DFT results

When the reaction Mo(cht)(CO)3 → C10H7MoO3* + H* (by C-H scission; Mo(cht)(CO)3 = tricarbonyl(cycloheptatriene)molybdenum) at a full inhibitor layer of aniline (bound by aniline → C6H6N* + ½ H2; 2.7 per nm²) on clean W(110) (in-plane cell area 1.48 nm², pressure of the gas 10 Pa) is calculated with transition-state theory on rev-vdW-DF2//r²SCAN+rVV10 (remark: not checked against measurements; assumes that the H is carried off; from a constrained structure, not a true saddle; with estimated vibrations), the log10 of the net rate per site in s⁻¹, ignoring competing reactions (150 °C) is -10.3, the log10 of the net rate per site in s⁻¹, ignoring competing reactions (250 °C) is -9.3 and the log10 of the net rate per site in s⁻¹, ignoring competing reactions (350 °C) is -8.5.

When the reaction FC6H4NH2* → FC6H4NH2 at a full inhibitor layer of FC6H4NH2 (bound by FC6H4NH2 + OH* → C6H5NF* + H2O; 3.3 per nm²) on a-HfO2 (6.7 OH/nm²) (1.19 nm² supercell) is calculated with transition-state theory on r²SCAN+rVV10 (remark: this method missed its lab check on layers' densities and losses; one patch of a glass that a learned potential made; the saddle may be that of another motion), the log10 of the net rate per site in s⁻¹, ignoring competing reactions (150 °C) is 3.8, the log10 of the net rate per site in s⁻¹, ignoring competing reactions (250 °C) is 6.5, the log10 of the net rate per site in s⁻¹, ignoring competing reactions (350 °C) is 8.3 and the log10 of the net rate per site in s⁻¹, ignoring competing reactions (450 °C) is 9.5.

We ran transition-state theory on r²SCAN+rVV10 on the reaction O-H* + CoCp(CO)2 → O-Co(CO)2* + CpH (CoCp(CO)2 = dicarbonyl(cyclopentadienyl)cobalt) at a full inhibitor layer of bis(dimethylamino)dimethylsilane (bound by SiMe2(NMe2)2 + H* → SiC4H12N* + C2H7N; 2.1 per nm²), less one molecule per cell, on amorphous SiO2 with 4.1 OH per nm² (1.45 nm² cell, gas at 10 Pa) (remark: not checked against measurements; one patch of a glass that a learned potential made; the reference layer relaxed to a lower form; the slab has a lower form; with estimated vibrations) and found that its log10 of the net rate per site in s⁻¹, ignoring competing reactions (150 °C) is -18.0, its log10 of the net rate per site in s⁻¹, ignoring competing reactions (250 °C) is -14.7 and its log10 of the net rate per site in s⁻¹, ignoring competing reactions (350 °C) is -12.3.

We ran transition-state theory on r²SCAN+rVV10 on the reaction MoCl5 → MoCl4* + Cl* at a full inhibitor layer of (dimethylamino)trimethylsilane (bound by SiMe3(NMe2) → SiC5H14N* + ½ H2; 2.0 per nm²) on clean Cu(100) (in-plane cell area 1.01 nm², pressure of the gas 10 Pa) (remark: not checked against measurements; an unconfirmed saddle; the adsorbed precursor is ionized, so this holds only at about one per cell; with estimated vibrations) and found that its log10 of the net rate per site in s⁻¹, ignoring competing reactions (250 °C) is 4.1, its log10 of the net rate per site in s⁻¹, ignoring competing reactions (400 °C) is 4.1 and its log10 of the net rate per site in s⁻¹, ignoring competing reactions (550 °C) is 3.8.

When the reaction HfCl4 → HfCl3* + Cl* at a full inhibitor layer of 1,3-diisopropylimidazol-2-ylidene (bound by IiPr → C9H15N2* + ½ H2; 1.9 per nm²) on clean Ru(0001) (in-plane cell area 1.57 nm², pressure of the gas 10 Pa) is calculated with transition-state theory on r²SCAN+rVV10 (remark: not checked against measurements; an unconfirmed saddle; the inhibitors move aside, over an unknown barrier; with estimated vibrations), the log10 of the net rate per site in s⁻¹, ignoring competing reactions (150 °C) is -9.5, the log10 of the net rate per site in s⁻¹, ignoring competing reactions (250 °C) is -7.8 and the log10 of the net rate per site in s⁻¹, ignoring competing reactions (350 °C) is -6.8.

We ran transition-state theory on optB88-vdW//r²SCAN+rVV10 on the reaction Ru(EtCp)(NC4H4) → C11H12NRu* + H* (by C-H scission, on the surface's metal atoms; Ru(EtCp)(NC4H4) = (ethylcyclopentadienyl)(pyrrolyl)ruthenium) at a full inhibitor layer of bis(dimethylamino)dimethylsilane (bound by SiMe2(NMe2)2 → SiC4H12N* + C2H6N*; 1.1 per nm²), less one molecule per cell, on pristine (100) surface of TiN (in-plane cell area 1.78 nm², pressure of the gas 10 Pa) (remark: not checked against measurements; its electronic state is in doubt; with estimated vibrations) and found that its log10 of the net rate per site in s⁻¹, ignoring competing reactions (150 °C) is -8.8, its log10 of the net rate per site in s⁻¹, ignoring competing reactions (250 °C) is -4.7 and its log10 of the net rate per site in s⁻¹, ignoring competing reactions (350 °C) is -1.8.

When the reaction N-H* + Mo(PhEt)2 → N-Mo(PhEt)(PhEt·H)* (Mo(PhEt)2 = bis(ethylbenzene)molybdenum) on β-Si3N4(0001) with surface group densities of 6.0 nm⁻² (OH) and 6.0 nm⁻² (NH) (in-plane cell area 1.50 nm², pressure of the gas 10 Pa) is calculated with transition-state theory on r²SCAN+rVV10 (remark: this method missed its lab check on sticking probabilities; a lower path may exist; a structure isn't fully relaxed; its electronic state is in doubt; the path runs on past a lower product; the product can fall back, so it assumes a further step that takes 1 s; the slab has a lower form; with estimated vibrations), the log10 of the net rate per site in s⁻¹, ignoring competing reactions (150 °C) is -60.5, the log10 of the net rate per site in s⁻¹, ignoring competing reactions (250 °C) is -51.8, the log10 of the net rate per site in s⁻¹, ignoring competing reactions (350 °C) is -45.9 and the log10 of the net rate per site in s⁻¹, ignoring competing reactions (450 °C) is -41.6.